DFT results

Compound, Symmetry, System, Functional, Remark, Result
PtAl4Ge(101) surface, "P4/mmm, #123", 10.3 Å thick layer, r2SCAN+SOC, doubtful, work function φ 3.97 eV
ordered CaSn0.5Ge0.5Se2, "P2/m, #10", -, HSE06, -, calculated largest spacing between adjacent energy levels near the Fermi level 1.508 eV; calculated electronic gap between occupied and empty levels 1.508 eV